First-principles data

HfB2 (P6/mmm), F bound to the Hf vacancy, F with 6 B and 2 Hf neighbors; PBEsol on rescaled r²SCAN geometries (remark: not checked against measurements); binding energy of interstitial F to the vacancy (positive if they attract, without zero-point energy): 3.24 eV; binding energy of interstitial F to the vacancy (positive if they attract, with zero-point energy from r2SCAN): 3.28 eV
Ta4N5 (I4/m), F bound to the N vacancy, lowest-energy N site, F coordinated by 4 Ta and 12 N; RPBE on rescaled r²SCAN geometries (remark: not checked against measurements; includes the vacancy's move to another kind of site); binding energy of interstitial F to the vacancy (positive if they attract, without zero-point energy): 3.20 eV; binding energy of interstitial F to the vacancy (positive if they attract, with zero-point energy from r2SCAN): 3.23 eV